Calculated properties

formula	symmetry	method	remark	orientationally averaged effective hole mass (harmonic average) [mₑ]
Ga5AlP2As4	R3	DFT-LDA	-	0.179
Bi₃InSe₃Te₃	R3m, #160	optPBE-vdW	-	0.508
BaPdO3	C2/m	r2SCAN meta-GGA	doubtful	2.404
P2Te2O7	C2/m	HSE06 hybrid DFT	doubtful	1.785